r2SCAN+rVV10 gives hexagonal tin niobium telluride (SnNbTe2) (P-6m2, #187) an absorption of a small sphere in water (400 to 700 nm) of 14 μm²/μm³ and an absorption of a small sphere in water (700 to 1350 nm) of 6.2 μm²/μm³.
r2SCAN predicts that hexagonal niobium tin boride (Nb3SnB2) (P63/mmc, #194) has an absorption of a small sphere in water (400 to 700 nm) of 11 μm²/μm³ and an absorption of a small sphere in water (700 to 1350 nm) of 5.1 μm²/μm³.
r2SCAN predicts that tetragonal ordered BaAg2In0.5Ga1.5 (P-4m2, #115) has an absorption of a small sphere in water (400 to 700 nm) of 29 μm²/μm³ and an absorption of a small sphere in water (700 to 1350 nm) of 4.5 μm²/μm³.
r2SCAN gives tetragonal ScMg2Au intermetallic (P4mm, #99) an absorption of a small sphere in water (400 to 700 nm) of 18 μm²/μm³ and an absorption of a small sphere in water (700 to 1350 nm) of 4.6 μm²/μm³.
r2SCAN gives tetragonal Mg3NiPd2 intermetallic (P4/mmm, #123) an absorption of a small sphere in water (400 to 700 nm) of 24 μm²/μm³ and an absorption of a small sphere in water (700 to 1350 nm) of 4.5 μm²/μm³.
r2SCAN predicts that tetragonal Mg12CuIn3 intermetallic (P4/mmm, #123) has an absorption of a small sphere in water (400 to 700 nm) of 7.7 μm²/μm³ and an absorption of a small sphere in water (700 to 1350 nm) of 1.6 μm²/μm³.
r2SCAN gives tetragonal HfPd5In4 intermetallic (P4/mmm, #123) an absorption of a small sphere in water (400 to 700 nm) of 24 μm²/μm³ and an absorption of a small sphere in water (700 to 1350 nm) of 5.4 μm²/μm³.
r2SCAN gives tetragonal HfZr2Au intermetallic (P4/mmm, #123) an absorption of a small sphere in water (400 to 700 nm) of 16 μm²/μm³ and an absorption of a small sphere in water (700 to 1350 nm) of 3.8 μm²/μm³.
r2SCAN predicts that CuAu5Al (Cmcm) has an absorption of a small sphere in water (400 to 700 nm) of 20 μm²/μm³ and an absorption of a small sphere in water (700 to 1350 nm) of 3.5 μm²/μm³.
r2SCAN+rVV10 gives PtAu2Bi6 (P-31m) an absorption of a small sphere in water (400 to 700 nm) of 13 μm²/μm³ and an absorption of a small sphere in water (700 to 1350 nm) of 2.9 μm²/μm³.
r2SCAN gives tetragonal Hf4PtAg intermetallic (P4/mmm, #123) an absorption of a small sphere in water (400 to 700 nm) of 14 μm²/μm³ and an absorption of a small sphere in water (700 to 1350 nm) of 4.9 μm²/μm³.
r2SCAN predicts that orthorhombic calcium ruthenium iridium germanide (Ca2RuIrGe2) (Ibam, #72) has an absorption of a small sphere in water (400 to 700 nm) of 17 μm²/μm³ and an absorption of a small sphere in water (700 to 1350 nm) of 4.1 μm²/μm³.
r2SCAN+rVV10 predicts that monoclinic nickel cobalt selenide (Ni2CoSe6) (C2/m, #12) has an absorption of a small sphere in water (400 to 700 nm) of 18 μm²/μm³ and an absorption of a small sphere in water (700 to 1350 nm) of 5.0 μm²/μm³.
r2SCAN gives Sc2Pd2GaAl3 (Cm) an absorption of a small sphere in water (400 to 700 nm) of 18 μm²/μm³ and an absorption of a small sphere in water (700 to 1350 nm) of 5.2 μm²/μm³.
r2SCAN predicts that orthorhombic Mg3IrBi intermetallic (Pmma, #51) has an absorption of a small sphere in water (400 to 700 nm) of 17 μm²/μm³ and an absorption of a small sphere in water (700 to 1350 nm) of 6.6 μm²/μm³.
r2SCAN+rVV10 predicts that La2SbSe5 (Pbam) has an absorption of a small sphere in water (400 to 700 nm) of 8.9 μm²/μm³ and an absorption of a small sphere in water (700 to 1350 nm) of 3.1 μm²/μm³.
r2SCAN predicts that tetragonal ScTiRh4Al2 intermetallic (P4/mmm, #123) has an absorption of a small sphere in water (400 to 700 nm) of 11 μm²/μm³ and an absorption of a small sphere in water (700 to 1350 nm) of 4.2 μm²/μm³.
r2SCAN gives HfZrSi (P-62m) an absorption of a small sphere in water (400 to 700 nm) of 16 μm²/μm³ and an absorption of a small sphere in water (700 to 1350 nm) of 3.6 μm²/μm³.
r2SCAN predicts that RhPd5In6 (Cmmm) has an absorption of a small sphere in water (400 to 700 nm) of 28 μm²/μm³ and an absorption of a small sphere in water (700 to 1350 nm) of 5.0 μm²/μm³.
r2SCAN gives tetragonal lanthanum cobalt ruthenium silicide (La2CoRuSi2) (P-4m2, #115) an absorption of a small sphere in water (400 to 700 nm) of 14 μm²/μm³ and an absorption of a small sphere in water (700 to 1350 nm) of 5.5 μm²/μm³.
r2SCAN predicts that CaTaB4 (P6/mmm) has an absorption of a small sphere in water (400 to 700 nm) of 16 μm²/μm³ and an absorption of a small sphere in water (700 to 1350 nm) of 4.2 μm²/μm³.
r2SCAN gives monoclinic Ca4Mg3Ir2 intermetallic (C2/m, #12) an absorption of a small sphere in water (400 to 700 nm) of 29 μm²/μm³ and an absorption of a small sphere in water (700 to 1350 nm) of 6.7 μm²/μm³.
r2SCAN predicts that La2CuZnAl6 (P4mm) has an absorption of a small sphere in water (400 to 700 nm) of 12 μm²/μm³ and an absorption of a small sphere in water (700 to 1350 nm) of 4.4 μm²/μm³.
r2SCAN gives Mg7Sn5 (C2/m) an absorption of a small sphere in water (400 to 700 nm) of 9.5 μm²/μm³ and an absorption of a small sphere in water (700 to 1350 nm) of 3.1 μm²/μm³.
r2SCAN predicts that rhombohedral CaLaMg2Au4 intermetallic (R-3m, #166) has an absorption of a small sphere in water (400 to 700 nm) of 30 μm²/μm³ and an absorption of a small sphere in water (700 to 1350 nm) of 5.3 μm²/μm³.
r2SCAN gives HfTiAs2Te2 (Imm2) an absorption of a small sphere in water (400 to 700 nm) of 11 μm²/μm³ and an absorption of a small sphere in water (700 to 1350 nm) of 4.1 μm²/μm³.
r2SCAN gives cubic TiCoRuZn intermetallic (F-43m, #216) an absorption of a small sphere in water (400 to 700 nm) of 9.1 μm²/μm³ and an absorption of a small sphere in water (700 to 1350 nm) of 3.7 μm²/μm³.
r2SCAN+rVV10 gives monoclinic La6GeAs5 (C2/m, #12) an absorption of a small sphere in water (400 to 700 nm) of 13 μm²/μm³ and an absorption of a small sphere in water (700 to 1350 nm) of 8.6 μm²/μm³.
r2SCAN predicts that monoclinic Ba2Pd6ZnBi intermetallic (C2/m, #12) has an absorption of a small sphere in water (400 to 700 nm) of 20 μm²/μm³ and an absorption of a small sphere in water (700 to 1350 nm) of 5.8 μm²/μm³.
r2SCAN predicts that BaInGa (P4/nmm) has an absorption of a small sphere in water (400 to 700 nm) of 13 μm²/μm³ and an absorption of a small sphere in water (700 to 1350 nm) of 2.8 μm²/μm³.
r2SCAN+rVV10 gives rhombohedral tin bismuth antimonide (Sn4BiSb2) (R-3m, #166) an absorption of a small sphere in water (400 to 700 nm) of 4.7 μm²/μm³ and an absorption of a small sphere in water (700 to 1350 nm) of 1.2 μm²/μm³.
r2SCAN+rVV10 gives tetragonal Ca4Ni3Bi8 intermetallic (P-4m2, #115) an absorption of a small sphere in water (400 to 700 nm) of 28 μm²/μm³ and an absorption of a small sphere in water (700 to 1350 nm) of 5.4 μm²/μm³.